Calculated properties

Calculations on rhombohedral MoNb [R-3m, #166] with DFT-PBE yield a ΔEf of 0.3 eV atom⁻¹.
With WC, we obtain for monoclinic Mo3HfN4 [P2/m, #10] a ΔEf of -1.1 eV atom⁻¹.
Calculations on hexagonal Ga2CuInO4 [P-6m2, #187] with SevenNet-l3i5+D3(BJ) (machine-learned potential) yield a ΔEf of -1.4 eV atom⁻¹.
With MACE-MPA-0 (machine-learned potential), we obtain for tetragonal Ti2BaCaO6 [P4/mmm, #123] a ΔEf of -3.2 eV atom⁻¹.